Computed values

Compound, Space group, Case, Functional, Result
PbPtI6, C2/c, -, r2SCAN+rVV10, theoretical band gap 1.04 eV
HfBr2, P-3m1, -, rev-vdW-DF2, D_calc 7.78 g/cm³; density of states at the Fermi energy 0.36 per eV per atom
K2PdH3, Immm, -, r2SCAN meta-GGA, atomic volume 16.9 Å³ per atom
PdZrSe2S2, R-3m, -, r2SCAN+rVV10, magnetization M 0.00 μB/atom
HOF, P212121, element: O, the Bethe-Salpeter equation for an X-ray absorption spectrum (on r2SCAN's bands), BSE absorption cross-section at the first O K-edge peak 7.120 Mb
RbICl2, Pnma, -, r2SCAN+rVV10, hole effective mass in the heaviest direction 6.83 m_e; splitting between the top two valence bands at the VBM 0.24 eV; minimum CB to CB+1 separation ΔE_min around the CBM 0.00 eV; minimum splitting between the top two valence bands near the VBM 0.00 eV; energy of the lowest opposite-spin conduction state above the conduction band minimum 0.00 eV; splitting between the spin-up and spin-down valence band maxima 0.00 eV
CuHgAlBr6, C2, -, HSE06 hybrid DFT, theoretical min. direct gap 2.61 eV
Mg(N3)2, P-3m1, -, r2SCAN+rVV10, enthalpy of formation 0.04 eV/atom
PdBr2, Pnnm, -, r2SCAN+rVV10, formation energy with respect to competing phases 30 meV per atom
SrZn2P2, P-3m1, -, "r2SCAN, of the electrons alone, at long wavelengths", refractive index anisotropy (Δn) 0.092; RI 3.090
SrCd3O4, Cmmm, -, derived from G₀W₀@r2SCAN, distance of the one-shot GW band gap from 2.3 eV 0.92 eV
Na2TeO4, P2/c, -, "r2SCAN, of the electrons alone, at long wavelengths", RI 1.628; refractive index anisotropy (Δn) 0.230